Cs3CdCl5 (space group I4/mcm, No. 140)
functional: DFT (PBEsol)
remark: doubtful
direction-averaged hole mass m_h (harmonic mean): 2.381 m₀

CaGa2S4 (space group Cccm), +0.75% uniaxial strain along [100]
functional: DFT (PBEsol)
remark: doubtful
direction-averaged hole mass m_h (harmonic mean): 0.720 m₀

otavite (CdCO3)
functional: r2SCAN+rVV10
direction-averaged hole mass m_h (harmonic mean): 1.776 m₀

GeS, 2D sheet
functional: DFT (PBE)
direction-averaged hole mass m_h (harmonic mean): 0.391 m₀

Ge3Si3N8 (space group R3, No. 146)
functional: DFT (PBEsol)
remark: doubtful
direction-averaged hole mass m_h (harmonic mean): 1.481 m₀

Ga2In3P5 (space group Imm2, No. 44)
functional: DFT (PBEsol)
direction-averaged hole mass m_h (harmonic mean): 0.154 m₀

rhombohedral BiAlO3 (space group R3c), -0.75% biaxial strain in the (0001) plane
functional: DFT (PBEsol)
direction-averaged hole mass m_h (harmonic mean): 1.594 m₀
energy relative to the unstrained structure: 1.792 meV atom⁻¹
average in-plane stress (tensile positive): -3.135 GPa

defect chalcopyrite HgGa2Se4
functional: WC
direction-averaged hole mass m_h (harmonic mean): 0.251 m₀

Al2SeS (space group P-6m2, No. 187), on the lattice of Ga2SeS
functional: DFT-LDA
direction-averaged hole mass m_h (harmonic mean): 0.425 m₀

CdZnSn2O6 (space group R3)
functional: DFT (PBE)
remark: doubtful
direction-averaged hole mass m_h (harmonic mean): 2.617 m₀

Ba2PbHfO6 (space group Fm-3m, No. 225), on the lattice of Ba2PbTiO6
functional: PW91
remark: doubtful
direction-averaged hole mass m_h (harmonic mean): 1.242 m₀

H4MnO2BrCl (space group Cm, No. 8)
functional: DFT (PBE)
remark: doubtful
direction-averaged hole mass m_h (harmonic mean): 2.060 m₀